Calculated properties

RuPdF6 [No. 148], ε_biax = +1% in the (0001) plane, all other strains zero; r2SCAN (remark: without LO-TO splitting); highest-frequency Γ mode without LO–TO splitting: 577 cm⁻¹
CdAs2 (cadmium diarsenide) [No. 98], uniaxial [110] strain of -1.5%; HSE06; average lateral strain: 0.275 %
BiZrLi [No. 129], at the lattice parameters of ScZrBi; N12; computed band gap: 0.0 eV
BaN2 (barium pernitride) [No. 15], at the lattice parameters of RaN2; PBEsol; min. optical phonon freq. at Γ (imag. as negative): 71.81 cm⁻¹
AlPt2ZrCa [No. 119]; WC; density of states N(E) averaged over approximately E_F ± 0.2 eV: 0.783 states/eV per atom
AuCaBa2 [No. 123], at the lattice parameters of Ba2SrAu; WC; density of states N(E) averaged over approximately E_F ± 0.2 eV: 1.146 states/eV per atom; Fermi velocity averaged over the Fermi surface: 3.077 10⁵ m/s
Mn2C [No. 140], at the lattice parameters of Mn2B; r2SCAN (remark: without LO-TO splitting); highest-frequency Γ mode without LO–TO splitting: 495 cm⁻¹
Ca2CuO4 [I4/mmm]; PBEsol; average volume per atom: 11 Å³ per atom
VHfCa2Sb4 [No. 10]; HSE06 (remark: without LO-TO splitting); highest-frequency Γ mode without LO–TO splitting: 205 cm⁻¹
Ga2NAs [No. 156], -0.5% equibiaxial strain in (0001); PET-MAD-S 1.6 (machine-learned potential); ΔE vs. the undeformed cell: 0.509 meV per atom; mean biaxial stress (tension positive): -0.987 GPa
RuFeB2 [No. 44]; PBEsol+DMFT; maximum long-time d-shell magnetic moment in the paramagnetic phase: 0.293 μB; largest instantaneous d-electron local moment: 1.725 μB; QP mass enhancement: 1.392
GaHf2Si3 [No. 166]; PBEsol; average volume per atom: 15 Å³ per atom
NaTaF6 [Fm-3m]; LDA; ν_VRH: 0.352
TaTiRu4Rh2 [P4/mmm]; HSE12s; density of states N(E) averaged over approximately E_F ± 0.2 eV: 0.882 states/eV per atom
ordered PbGe0.25Sn0.75 [No. 3]; r2SCAN; average volume per atom: 37 Å³ per atom
Cu4SrSb2 [No. 166]; r2SCAN; formation energy per atom: -0.3 eV/atom
CuAg5 [No. 123]; EAM (force field); elastic stiffness coefficient c44: 49.90 GPa; ν_VRH: 0.364; polycrystalline P-wave velocity: 3.886 km s⁻¹; polycrystalline shear wave velocity: 1.796 km s⁻¹; elastic Debye temperature θ_D: 237.2 K
CdBeSeTe [No. 25]; HSE06; computed band gap: 1.8 eV
AlMg2CuS4 [No. 82]; PBEsol (remark: without LO-TO splitting); highest-frequency Γ mode without LO–TO splitting: 434 cm⁻¹
MoWSiGe3 [No. 8]; LDA; average volume per atom: 14 Å³ per atom
NiFePt2Ca4N2 [No. 139], -0.8% equibiaxial strain in (001); MACE-MPA-0 (machine-learned potential); average volume per atom: 17 Å³ per atom
Cu3Ta [No. 221]; HSE06; min. optical phonon freq. at Γ (imag. as negative): 88.66 cm⁻¹
In3PdCu2Y3 [No. 189]; r²SCAN+D3(BJ); formation energy per atom: -0.6 eV/atom
HfTlKF6 [No. 149]; r2SCAN (remark: doubtful); m_h* (harmonic average over directions): 5.656 m_e
MgBaSbH [No. 156]; PBEsol; m_h* (harmonic average over directions): 0.396 m_e; VRH shear modulus G: 25.68 GPa; isotropic Young's modulus in the Voigt–Reuss–Hill (VRH) scheme: 62.17 GPa; elastic stiffness coefficient c11: 92.16 GPa; elastic stiffness coefficient c12: 31.28 GPa
Al2In4N5As [No. 156]; rev-vdW-DF2; density of states N(E) averaged over approximately E_F ± 0.4 eV: 0.059 states/eV per atom
trigonal barium disilicide; PBEsol; density of states N(E) averaged over approximately E_F ± 0.2 eV: 0.366 states/eV per atom; Fermi velocity averaged over the Fermi surface: 5.920 10⁵ m/s; orientationally averaged unscreened plasma frequency: 4.047 eV; intraband plasma frequency ω_p (E ∥ ab): 4.335 eV; c-axis Drude plasma frequency: 3.401 eV; (ρλ)_avg over directions: 20.99 10⁻¹⁶ Ω m²
ZrTaNb2N4 [P3m1]; HSE06; average volume per atom: 11 Å³ per atom
MgTiRhTl [F-43m]; PBEsol; average volume per atom: 17 Å³ per atom
SnSi5 [I-4m2]; r2SCAN (remark: without LO-TO splitting); highest-frequency Γ mode without LO–TO splitting: 483 cm⁻¹
AlNiZnHf [No. 216]; LDA; density of states N(E) averaged over approximately E_F ± 0.2 eV: 0.360 states/eV per atom; Fermi velocity averaged over the Fermi surface: 6.132 10⁵ m/s
MgAu2Al [P4/mmm]; PET-OMat-S (machine-learned potential); compression modulus: 93 GPa